First-principles data

| compound | space group | theory | remark | result |
|---|---|---|---|---|
| Sr2CuAu3Sb4 | P-4m2, #115 | r2SCAN+rVV10 | - | unscreened plasma energy of free electrons 4.33 eV; least unscreened plasma energy over polarisations 2.23 eV; lowest plasmon 12.28 eV; sunlight absorbed by an opaque piece 48 %; daylight through a 10 nm film 24 %; width of hyperbolic range 0.36 eV |
| CoC4N2H4Cl2 | Cmmm, #65 | r2SCAN+rVV10 shifted to the HSE06 gap | - | onset of direct absorption at 1 per μm 3.11 eV; calculated onset above band gap 0.19 eV; onset of direct absorption at 10 per μm 3.30 eV; direct absorption at 589 nm 0.00 per μm; efficiency of an ideal solar cell 0.5 μm thick by direct absorption 3.1 % |
| C24H24Cl6Sb | P-1, #2 | r2SCAN+rVV10 | - | reflectance (450 nm) 12 %; reflectance (550 nm) 7 %; reflectance (633 nm) 16 %; reflectance (650 nm) 15 % |
| Y3Au2Sn4 | C2/m, #12 | r²SCAN | metallic, and in good metals electrons carry most of the heat | bulk over shear modulus 2.31; longitudinal sound speed 3.60 km/s; transverse sound speed 1.88 km/s; mean sound speed 2.11 km/s; Debye temperature 213 K; minimum lattice thermal conductivity 0.47 W/(m K) |
| Ni7Pt | Fm-3m, #225 | r²SCAN | - | colour CIELAB (L*) 87; colour CIELAB (a*) -1; colour CIELAB (b*) -1; colour CIELAB (C*) 1 |
| PrMg12 | I4/mmm | r²SCAN | - | mean Bader charge (Pr) 1.11 e; mean Bader charge (Mg) 0.61 e |
| FeIr2Zn | P4/mmm, #123 | r²SCAN | - | magnetisation 0.96 T; spin polarisation at Fermi level 46 % |
| LaPd8P2 | C2/m, #12 | r²SCAN | - | field gradient Vzz (La) -3.11 ×10²¹ V/m²; field gradient's asymmetry (La) 0.44; quadrupole coupling size (La) 15.5 MHz; highest NQR line (La) 3.25 MHz; field gradient Vzz (P) -2.62 ×10²¹ V/m²; field gradient's asymmetry (P) 0.89 |
| BaZn4Ge3 | P4/mmm, #123 | r²SCAN | - | absorption of a small sphere in water (400 to 700 nm) 10 μm²/μm³; absorption of a small sphere in water (700 to 1350 nm) 4.3 μm²/μm³ |
| SrCuZn2 | R3m, #160 | r²SCAN | - | mean Bader basin volume (Sr) 22.3 Å³; mean Bader basin volume (Cu) 20.8 Å³; mean Bader basin volume (Zn) 21.7 Å³ |
| KNpGeBr6 | P-31c, #163 | HSE | - | calculated least direct gap 3.76 eV |
| Ba2Sr3CaMg2Si4O16 | Pm, #6 | HSE | - | calculated band gap 6.66 eV |
| ordered Nb3In0.75Ga0.25 | Pmmm, #47 | r²SCAN | - | wavelength (dip in reflectance) 490 nm; reflectance (dip in reflectance) 53 % |
| YScPd14 | P4/mmm, #123 | r²SCAN | - | absorption of a small sphere in water (400 to 700 nm) 15 μm²/μm³; absorption of a small sphere in water (700 to 1350 nm) 5.1 μm²/μm³ |
| In3ThCl7 | Cm, #8 | r2SCAN+rVV10 | - | electron density of states mass 1.8 m_e; effective density of conduction states at 300 K 6.2e+19 per cm³; distance to the next conduction band 0.26 eV; hole mass 1.4 m_e; hole density of states mass 1.6 m_e; effective density of valence states at 300 K 5.2e+19 per cm³ |
| Na2Pt3O8 | C2/m, #12 | r²SCAN | - | electrons per atom (filled shells, Pt 5d) 7.4; band centre from the valence band top (filled shells, Pt 5d) -4.39 eV; electrons per atom (filled shells, O 2p) 4.8; band centre from the valence band top (filled shells, O 2p) -3.68 eV |